First-principles data

crystal & symmetry & case & theory & result \\
\hline
tetragonal GeSi3 & P-4m2 & substitutional ruthenium impurity at the silicon site, an ordered alloy, on the 1c site with 4 Si neighbours at a mean 2.36 Å & r2SCAN & minimum Ru–Si interatomic distance in charge state 0 2.31 Å; magnitude of the Ru displacement from its lattice site for defect charge 0 0.04 Å \\
3C-carborundum & F-43m & ruthenium interstitial & r2SCAN & minimum Ru–Si interatomic distance in charge state +2 2.15 Å; minimum Ru–Si interatomic distance in charge state +1 2.15 Å \\